(101) surface of α-cristobalite SiO2 with 4.9 Q³ silanols/nm², band of the Si-O stretch of OH bonded to Si (mixed with the motion of the slab's own bonds; one mode per cell) at the reacting site after the step O-H* + RuCp2 → O-Ru(C5H5)* + CpH, 1.6 nm² cell | rev-vdW-DF2 (remark: such values missed their lab check in r2SCAN+rVV10; the product may have lower forms) | harmonic wavenumber: 893 cm-1
monoclinic HfO2 in P21/c, Pd on Hf's site, net spin 1 μB at charge +1 and 0 μB at charge 0 | r²SCAN (remark: one charge would lose its carrier to a band; the host itself traps this carrier about as well; this method missed its lab check) | transition level above valence band (+1/0): -0.08 eV | transition level below conduction band (+1/0): 4.67 eV
InP (space group F-43m) doped with 3.1×10²⁰ cm⁻³ Bi occupying 1.56% of the P sublattice, periodic array of neutral dopants, at the undoped r2SCAN+rVV10 lattice, no spin-orbit coupling | TASK on r²SCAN geometries (remark: the same calculation in HSE06 missed its lab check) | theoretical change in the band gap on doping (between the host-like band edges): -0.087 eV
amorphous In-Ga-Zn oxide (In:Ga:Zn = 3:1:2), Ga atom (bonded to 5 O at 1.88 to 2.09 Å), defect-free, quenched sample 1 | r²SCAN (remark: such values missed their lab check; a learned potential made the glass) | quadrupole coupling C_Q of ⁷¹Ga: -18.5 MHz | field-gradient asymmetry η: 0.18
lone In adatom on H/Si(111) with every first-layer Si atom bearing one H | transition-state theory on HSE06//r²SCAN+rVV10 with r²SCAN+rVV10's prefactor (remark: the same calculation in r2SCAN+rVV10 missed its lab check on barriers; a lower site between the capping atoms may have been missed; the program warned about an electronic state; only a scale, as the barrier is under 3 kT) | rate per path of hopping in the easiest direction (250 °C): 6e+10 s⁻¹ | rate per path of hopping in the easiest direction (400 °C): 1.1e+11 s⁻¹
Si on Sn's site in free-standing monolayer 1T-SnSe2 | rev-vdW-DF2 (remark: a lower bound, as the guest's own compounds aren't counted; not checked against measurements) | formation energy when neutral (Sn-rich, with Si from diamond-structure Si): 0.32 eV | formation energy when neutral (Se-rich, with Si from diamond-structure Si): -0.49 eV
amorphous Al2O3 with 7.2 OH per nm², carrying the product of Mo(cht)(CO)3 → Mo(cht)(CO)2* + CO, reaction Mo(cht)(CO)2* + H2 → Mo(cht)(CO)(H2)* + CO, 1.11 nm² cell | rev-vdW-DF2//r²SCAN+rVV10 (remark: not checked against measurements; one patch of a glass that a learned potential made; the ligand could probably leave far faster unaided; the slab has a lower form) | activation barrier (from the adsorbed state): 1.90 eV | transition-state energy (relative to the separated reactants): 1.77 eV
free-standing Hf0.5Zr0.5O2 slab (parent phase: tetragonal P42/nmc, orientation: (110), cation layers: 2), indexed on a 3.6 × 3.6 × 5.2 Å cell, Hf and Zr in alternate planes, with 2 H2O taken up on each face per 26 Å² cell | HSE06 on r²SCAN+rVV10 geometries (remark: not checked against measurements; sensitive to the arrangement of H; the k-mesh can miss a band edge) | ionisation energy (mean of both faces): 6.37 eV | electron affinity (mean of both faces): 0.75 eV | theoretical band gap (counting any surface states): 5.6 eV